Computed values

| compound | symmetry | method | calculated direct gap Eg,dir [eV] |
|---|---|---|---|
| AlAgSeTe | I212121, no. 24 | DD-r2SCANH | 2.421 |